Calculated properties

a-InGaZnO$_{4}$ model prepared by cooling at 270 K/ps, Ga atom (bonded to 4 O; 3.25 Å from the defect) at an O vacancy holding two H (charge 0; as two H on metals; the missing O was bonded to 2 In, 1 Ga and 1 Zn; nearest metals Ga at 1.8 Å, In at 2.2 Å, In at 2.3 Å, Zn at 2.3 Å and In at 3.6 Å); DFT (r2SCAN) (remark: such values missed their lab check; a learned potential made the glass); ⁷¹Ga QCC (C_Q): 16.4 MHz; EFG asymmetry parameter η: 0.46